First-principles data

According to ωB97M-V//ωB97X-D3(BJ), the gas-phase dissociative electron attachment e⁻ + IrF(CO) → Ir(CO)⁻ + F (remark: not checked against measurements; unsure, as CCSD(T) disagrees; includes a large, rough spin-orbit shift) has a thermochemical threshold at 0 K of 3.35 eV.

At the HSE06 hybrid DFT level, a Ga dangling bond back-bonded to three N atoms near the SiO2/GaN(1-100) interface (0.6 Å into the GaN from interface 1) (remark: one site in one model; this method failed its lab check on Si and SiC) shows a +1/0 CTL relative to the GaN VBM of 2.85 eV, an E_C − E_t (+1/0, GaN) of 0.36 eV, an E(+1/0) − E_V, with E_V of amorphous SiO2 of 3.74 eV and an E_CBM(a-SiO2) − ε(+1/0) of 3.73 eV.